Ga2O3(01-12) [R-3c] covered by Ni3Sn4(100) [C2/m] by r²SCAN+rVV10 (remark: this method failed a lab check: work of separation) → work of separation 1.04 J/m²